{"compound": "K2Mn(SO4)2·2H2O", "space_group": "P-1", "method": "PBEsol", "spin magnetic moment μS on the manganese atom [Bohr magnetons]": 4.13}